interstitial B atom at the Σ9 (221)[1-10] symmetric tilt boundary of CsCl-structured RuAl, one segregated atom for every 0.80 nm² of boundary by RPBE (remark: not checked against measurements) → segregation energy at the most stable site, relative to an interstitial site in bulk RuAl (negative = favourable) -1.57 eV